compound	symmetry	case	theory	remark	result
RuAl (ruthenium aluminide)	Pm3̄m, #221	isolated [111] nanowire with a diameter of 0.81 nm, made, 20 atoms per unit cell, composition Al₁₀Ru₁₀, T = 300 K, transport along the wire axis	PBEsol + non-self-consistent spin-orbit coupling on rescaled r2SCAN geometries	not checked against measurements; functionals differ widely on its moments	G_ball 2.50 G₀; Sharvin conductance per unit area 0.379 ×10¹⁵ S/m²; (G_bal/A)/(G_bal/A)_bulk 0.279; (σ/τ)/(σ/τ)_bulk at equal constant τ 0.0591
methylated amorphous SiO₂ with 2.8 × 10¹⁴ Si-CH₃/cm² and 1.4 × 10¹⁴ OH/cm² (SiOCH model)	-	trichloro(cyclopentadienyl)hafnium adsorbed, A = 1.45 nm² per cell	transition-state theory on HSE06-D3(BJ)//r2SCAN+rVV10	not checked against measurements; one patch of a glass that a learned potential made; the slab may have a lower form	Arrhenius activation energy of molecular desorption at 250 °C 0.80 eV; log10 of the molecular desorption rate constant in s⁻¹ at 150 °C 9.2; log10 of the molecular desorption rate constant in s⁻¹ at 250 °C 11.0; log10 of the molecular desorption rate constant in s⁻¹ at 350 °C 12.2; log10 of the molecular desorption rate constant in s⁻¹ at 450 °C 13.1
CH₃NC(CH₃)NC* → CH₂NC(CH₃)NC* + H* on Ir(111)	-	-	harmonic transition-state theory on RPBE//rev-vdW-DF2	-	200 °C forward rate constant, log10(k/s⁻¹) 6.9; 300 °C forward rate constant, log10(k/s⁻¹) 7.9; 400 °C forward rate constant, log10(k/s⁻¹) 8.7; log10 kb (s⁻¹ per site, unit coverages) at 300 °C 5.2
aqueous species Pb(NH₂OH)₂(H₂O)₃²⁺	-	roughly square pyramidal, singlet, ligand bound by 1 O on N and 1 amine N, protonated at O on N and amine N; ligand, in any protonation state: hydroxylamine	B3LYP-D4/C-PCM with no outer waters	-	d(O–H) of the most positively charged hydrogen 0.971 Å; ZPE correction 413.4 kJ mol⁻¹; CN(Pb) 5
4H-silicon carbide	-	silicon-on-carbon antisite defect (Si_C), 4H polytype, charge 0, C3v symmetry, local vibrational mode: the 2nd highest of 2, 2-fold degenerate, in a phonon gap	r²SCAN	-	mode kinetic energy fraction on the defect Si 0.44; fractional contribution to the mode kinetic energy from one Si neighbor 2.15 Å from the defect's Si 0.15; fractional contribution to the mode's kinetic energy from one Si neighbor 2.14 Å from the defect Si (top contributor of 2 such neighbors) 0.14; mode localisation by kinetic energy fraction on the more weakly participating of 2 Si neighbours 2.14 Å from the defect's Si 0.11
cleavage of the Ge–Si bond by aqueous HF₂⁻ in the Ge(GeH₃)₂(OH)-SiH₃ cluster model of SiGe	-	3 more waters included explicitly, 1 mol dm⁻³ etchant, proceeds directly with no adduct	B3LYP-D4/C-PCM	this method missed its lab check; ωB97M-V's barriers for Ge and SiGe are far above those from measured etch rates	free-energy increase ΔG at 25 °C between the two states identified by ωB97M-V as setting the barrier 160.2 kJ mol⁻¹
Co at the Rh(111)/TiN(111) coincidence interface with N-terminated TiN	-	Γ = 1/1.00 atoms/nm², 16:13 interface supercell, twisted by 13.9°, TiN lattice strained -0.4% and -0.4%	GGA-PBEsol	the same calculation in r2SCAN missed its lab check; an idealized interface, with no sites tried inside the TiN	Rice-Wang embrittlement energy per solute atom, signed negative for embrittlers and positive for cohesion enhancers, solute ending up on the Rh fracture surface 0.09 eV
4-layer stack of H-MoTe2 in AbA BcB CaC AbA stacking	-	stacking notation starts at the bottom, capitals mark anions	DFT-LDA	not checked against measurements; the LDA lacks long-range dispersion	layer-layer binding energy per vdW interface 13.64 meV/Å^2